Calculated properties

crystal	space group	case	method	remark	result
PtCoAl3	P21/m	-	DFT (LDA)	-	near-Fermi-level density of states (DOS, window half-width ≈ 0.4 eV) 0.509 states/eV per atom
Co3Si	P63/mmc	-	optB88-vdW	-	near-Fermi-level density of states (DOS, window half-width ≈ 0.4 eV) 1.289 states/eV per atom
ordered TiTa0.5Nb0.5C2	Pmmm	-	DFT (PBEsol)	-	near-Fermi-level density of states (DOS, window half-width ≈ 0.4 eV) 0.281 states/eV per atom
Sc2NS	P63/mmc	neutral nitrogen-site vacancy, calculated in a cell of 32 atoms	hybrid DFT (HSE06)	-	near-Fermi-level density of states (DOS, window half-width ≈ 0.4 eV) 0.328 states/eV per atom
AgCu8In3	P3m1	neutral copper-site vacancy (site 2 of 4), calculated in a cell of 36 atoms	HSE03	-	near-Fermi-level density of states (DOS, window half-width ≈ 0.4 eV) 0.265 states/eV per atom
V5Mo	P-3m1	Hf substituting for V (site 1 of 3), 1 in 30	hybrid DFT (HSE06)	-	near-Fermi-level density of states (DOS, window half-width ≈ 0.4 eV) 0.902 states/eV per atom
Zr3Ta2Ge3	P63/mcm	manganese on the zirconium site, site fraction 1/12	hybrid DFT (HSE06)	-	near-Fermi-level density of states (DOS, window half-width ≈ 0.4 eV) 0.395 states/eV per atom; spin polarization near the Fermi level 2.23 %; cell spin magnetic moment 4.954 μ_B; highest spin moment of any atom 4.334 μ_B
NbRuCoAl	P4mm	neutral Al vacancy (site 2 of 3), 48-atom cell	r²SCAN+rVV10	not the ground state	near-Fermi-level density of states (DOS, window half-width ≈ 0.4 eV) 0.522 states/eV per atom; spin polarization near the Fermi level 26.28 %; highest spin moment of any atom 1.716 μ_B
FeAl2B2	P4/mbm	cadmium on the aluminum site, site fraction 1/16	DFT (PBEsol)	-	near-Fermi-level density of states (DOS, window half-width ≈ 0.4 eV) 0.383 states/eV per atom; highest spin moment of any atom 0.000 μ_B
Co3AuN	Pm-3m	-	WC	-	near-Fermi-level density of states (DOS, window half-width ≈ 0.4 eV) 1.071 states/eV per atom; spin polarization near the Fermi level -63.72 %; highest spin moment of any atom 1.298 μ_B
Ni3Si	Pm-3m	Pt substituting for Ni, 1 in 24	DFT (PBEsol)	-	near-Fermi-level density of states (DOS, window half-width ≈ 0.4 eV) 0.618 states/eV per atom
MgMn2Pd5	C2/m	-	BEEF-vdW	-	near-Fermi-level density of states (DOS, window half-width ≈ 0.4 eV) 0.381 states/eV per atom; highest spin moment of any atom 3.864 μ_B
Sc3S4	Cmmm	phosphorus on the sulfur site (4-fold site), 25% P substitution	DFT (PBEsol)	-	near-Fermi-level density of states (DOS, window half-width ≈ 0.4 eV) 0.260 states/eV per atom
SrPd2Ga3	P6/mmm	-	BEEF-vdW	-	near-Fermi-level density of states (DOS, window half-width ≈ 0.4 eV) 0.485 states/eV per atom
Ca5NbN4F2	Amm2	neutral calcium-site vacancy (4-fold site), calculated in a cell of 36 atoms	r²SCAN+SOC	-	near-Fermi-level density of states (DOS, window half-width ≈ 0.4 eV) 0.082 states/eV per atom
NbMoS2Se2	P-6m2	neutral molybdenum-site vacancy, calculated in a cell of 24 atoms	rev-vdW-DF2	-	near-Fermi-level density of states (DOS, window half-width ≈ 0.4 eV) 0.701 states/eV per atom